Computed values

| Formula | Space group | Functional | Mean electron effective mass [electron masses] |
|---|---|---|---|
| monoclinic Sb1 Sc1 Se1 Te2 | No. 12 | BEEF-vdW | 0.61 |